Calculated properties

According to DFT (PBEsol), Sc<sub>2</sub>GeSiO<sub>7</sub> in Cm, No. 8 (+3% (001) biaxial strain, out-of-plane dimension fixed) has a mean distance to the nearest neighbour of 1.777 Å, a shortest distance from Ge to its first shell of neighbours of 1.749 Å and a longest distance from Ge to its first shell of neighbours of 1.774 Å. At the DFT (PBE) level, tin carbide (SnC<sub>7</sub>) in P-43m, No. 215 (using the GeC<sub>7</sub> cell parameters) shows a mean distance to the nearest neighbour of 1.649 Å and a mean distance from the Sn site to its 4 nearest neighbours of 1.892 Å. According to r2SCAN meta-GGA, Rb2AgTaS4 in Fddd (on the lattice of Cs2AgTaS4) has a mean distance to the nearest neighbour of 2.649 Å and a mean distance from the Rb site to its 8 nearest neighbours of 3.739 Å. According to DFT (PBE), gallium germanide (Ga<sub>3</sub>Ge<sub>2</sub>) in P4/mbm, No. 127 (using the Al<sub>3</sub>Ge<sub>2</sub> cell parameters) has a mean distance to the nearest neighbour of 2.733 Å and a mean distance from the Ga site to its first shell of neighbours of 3.060 Å. According to DFT (PBEsol), Mn<sub>6</sub>GaAl intermetallic in Cmmm, No. 65 (+2.4% (001) biaxial strain, out-of-plane dimension fixed) has a mean distance to the nearest neighbour of 2.579 Å, a shortest distance from Ga to its first shell of neighbours of 2.579 Å and a longest distance from Ga to its first shell of neighbours of 2.699 Å. At the DFT (PBEsol) level, Pt<sub>2</sub>AgCu<sub>5</sub> intermetallic in Cmmm, No. 65 (+1.5% (010) biaxial strain, out-of-plane dimension fixed) shows a mean distance to the nearest neighbour of 2.607 Å, a shortest distance from Ag to its first shell of neighbours of 2.639 Å and a longest distance from Ag to its first shell of neighbours of 2.770 Å. According to DFT (PBEsol), an isolated sheet of GeAsSe (biaxial strain ε<sub>∥</sub> = +1%) has a mean distance to the nearest neighbour of 2.405 Å, a height between the outermost atoms of 3.390 Å, a shortest distance from Se to its first shell of neighbours of 2.371 Å and a longest distance from Se to its first shell of neighbours of 2.390 Å. According to DFT (PBEsol), Sn<sub>2</sub>Si<sub>3</sub>Ge<sub>5</sub> in I-4m2, No. 119 (+2.4% (001) biaxial strain, out-of-plane dimension fixed) has a mean distance to the nearest neighbour of 2.504 Å, a shortest distance from Si to its first shell of neighbours of 2.470 Å and a longest distance from Si to its first shell of neighbours of 2.479 Å. At the DFT (PBE) level, barium aluminum hafnium oxide (BaAl<sub>2</sub>HfO<sub>6</sub>) in Imm2, No. 44 (using the SrAl<sub>2</sub>HfO<sub>6</sub> cell parameters) shows a mean distance to the nearest neighbour of 1.972 Å and a mean distance from the Ba site to its 5 nearest neighbours of 2.549 Å. At the DFT (PBEsol) level, KTiPCl in R3m (-4.5% uniaxial strain along [0001], other dimensions held) shows a mean distance to the nearest neighbour of 2.631 Å, a shortest distance from Cl to its first shell of neighbours of 2.695 Å and a longest distance from Cl to its first shell of neighbours of 2.695 Å. At the DFT (PBEsol) level, L12 Cu<sub>3</sub>Au in Pm-3m, No. 221 shows a mean distance to the nearest neighbour of 2.623 Å, a lattice constant a of 3.709 Å and a mean distance from the Cu site to its 12 nearest neighbours of 2.623 Å. Experimentally, it has a = 3.75 Å (L1_2). According to DFT (PBE), Zn<sub>2</sub>HfGeO<sub>6</sub> in R-3, No. 148 (using the Zn<sub>2</sub>HfSnO<sub>6</sub> cell parameters) has a mean distance to the nearest neighbour of 2.008 Å and a mean distance from the Ge site to its 6 nearest neighbours of 1.981 Å. At the DFT (PBE) level, a sheet of TeMoO6 (on the lattice of WMoO6) shows a mean distance to the nearest neighbour of 1.847 Å, a height between the outermost atoms of 6.789 Å and a mean distance from the Te site to its 5 nearest neighbours of 1.957 Å. According to DFT (PBEsol), an isolated sheet of TiSSe (uniaxially strained in-plane by +3%, normal to a shortest lattice vector, remaining dimensions unchanged) has a mean distance to the nearest neighbour of 2.443 Å, a height between the outermost atoms of 2.924 Å, a shortest distance from Se to its first shell of neighbours of 2.553 Å and a longest distance from Se to its first shell of neighbours of 2.579 Å. According to DFT (PBEsol), an isolated sheet of Sn<sub>2</sub>SSe has a mean distance to the nearest neighbour of 2.626 Å, a height between the outermost atoms of 2.748 Å, a lattice constant a of 4.133 Å, a lattice constant b of 4.208 Å and a mean distance from the Sn site to its 3 nearest neighbours of 2.758 Å. At the DFT (PBEsol) level, Si3Ge3N8 in R3 (+4.5% uniaxial strain along [0001], other dimensions held) shows a mean distance to the nearest neighbour of 1.790 Å, a shortest distance from Si to its first shell of neighbours of 1.766 Å and a longest distance from Si to its first shell of neighbours of 1.808 Å. According to DFT (PBEsol), Hf3Zr2C5 in R-3m (+5.4% shear strain between [0001] and [1-100]) has a mean distance to the nearest neighbour of 2.255 Å, a shortest distance from Hf to its first shell of neighbours of 2.249 Å and a longest distance from Hf to its first shell of neighbours of 2.339 Å. According to DFT (PBEsol), Al<sub>4</sub>PAs<sub>3</sub> in Amm2, No. 38 (+5.4% shear, axes [001] and [010]) has a mean distance to the nearest neighbour of 2.408 Å, a shortest distance from Al to its first shell of neighbours of 2.367 Å and a longest distance from Al to its first shell of neighbours of 2.492 Å. According to DFT (PBEsol), an isolated sheet of tantalum rhodium selenide (TaRhSe<sub>4</sub>) has a mean distance to the nearest neighbour of 2.494 Å, a height between the outermost atoms of 3.589 Å, a lattice constant a of 3.510 Å, a lattice constant b of 11.66 Å and a mean distance from the Se site to its 3 nearest neighbours of 2.535 Å. At the DFT (PBEsol) level, tantalum titanium nickel silicide (TaTi<sub>2</sub>Ni<sub>2</sub>Si<sub>3</sub>) in Pm, No. 6 (using the HfTi<sub>2</sub>Ni<sub>2</sub>Si<sub>3</sub> cell parameters) shows a mean distance to the nearest neighbour of 2.380 Å and a mean distance from the Ta site to its 13 nearest neighbours of 2.855 Å. According to DFT-LDA, B2 NbRu (using the HfRu cell parameters) has a mean distance to the nearest neighbour of 2.754 Å and a mean distance from the Nb site to its 8 nearest neighbours of 2.754 Å. According to r2SCAN meta-GGA, Sb<sub>2</sub>O<sub>3</sub> (diantimony trioxide) in P4<sub>2</sub>/mcm, No. 132 (using the Y<sub>2</sub>O<sub>3</sub> cell parameters) has a mean distance to the nearest neighbour of 2.308 Å and a mean distance from the Sb site to its 6 nearest neighbours of 2.327 Å. At the DFT (PBEsol) level, Sn2GeSiO8 in C2 (-1.5% biaxial strain in the (001) plane, other dimensions held) shows a mean distance to the nearest neighbour of 1.742 Å, a shortest distance from Si to its first shell of neighbours of 1.639 Å and a longest distance from Si to its first shell of neighbours of 1.641 Å. At the DFT (PBEsol) level, indium gold oxide (InAuO) in P4/mmm, No. 123 (remark: doubtful) shows a mean distance to the nearest neighbour of 2.338 Å, a lattice constant a of 3.314 Å, a lattice constant c of 4.671 Å and a mean distance from the Au site to its 4 nearest neighbours of 2.344 Å. According to DFT (PBE), BaSrHfTiO<sub>6</sub> in F-43m, No. 216 (+3.6% (110) biaxial strain, out-of-plane dimension fixed) has a mean distance to the nearest neighbour of 2.218 Å, a shortest distance from O to its first shell of neighbours of 2.025 Å and a longest distance from O to its first shell of neighbours of 2.145 Å. According to DFT (PBEsol), Pt<sub>3</sub>IrGe<sub>2</sub>Si<sub>2</sub> in Pm, No. 6 (+3% (010) biaxial strain, out-of-plane dimension fixed) has a mean distance to the nearest neighbour of 2.463 Å, a shortest distance from Ir to its first shell of neighbours of 2.418 Å and a longest distance from Ir to its first shell of neighbours of 3.070 Å. At the DFT (PBEsol) level, PtAg intermetallic in Pm, No. 6 (using the AuAg cell parameters) shows a mean distance to the nearest neighbour of 2.828 Å and a mean distance from the Pt site to its 12 nearest neighbours of 2.867 Å. At the DFT (PBEsol) level, BaPI in Cc (+2.4% biaxial strain in the (100) plane, other dimensions held) shows a mean distance to the nearest neighbour of 2.869 Å, a shortest distance from Ba to its first shell of neighbours of 3.361 Å and a longest distance from Ba to its first shell of neighbours of 3.526 Å. At the DFT (PBE) level, nickel boride (Ni<sub>5</sub>B) in I4/mmm, No. 139 (using the Pd<sub>5</sub>B cell parameters) shows a mean distance to the nearest neighbour of 2.213 Å and a mean distance from the Ni site to its first shell of neighbours of 2.550 Å. According to DFT (PBE), an isolated sheet of InCl<sub>3</sub> (indium trichloride) has a mean distance to the nearest neighbour of 2.558 Å, a height between the outermost atoms of 2.925 Å, a lattice constant a of 6.552 Å and a mean distance from the In site to its 6 nearest neighbours of 2.558 Å. At the DFT (PBEsol) level, Ga<sub>2</sub>Al<sub>2</sub>SbAs<sub>3</sub> in R3m, No. 160 (+4.5% (11-20) biaxial strain, out-of-plane dimension fixed) shows a mean distance to the nearest neighbour of 2.549 Å, a shortest distance from Ga to its first shell of neighbours of 2.535 Å and a longest distance from Ga to its first shell of neighbours of 2.682 Å. At the r2SCAN meta-GGA level, K<sub>3</sub>Sb<sub>2</sub>Cl<sub>9</sub> in P321, No. 150 (+3% (0001) biaxial strain, out-of-plane dimension fixed) shows a mean distance to the nearest neighbour of 2.735 Å, a shortest distance from K to its first shell of neighbours of 3.088 Å and a longest distance from K to its first shell of neighbours of 3.482 Å.